DFT results

ZnSn3Sb2 in Pmma was studied in r²SCAN+rVV10, where its bulk modulus equals 48 GPa.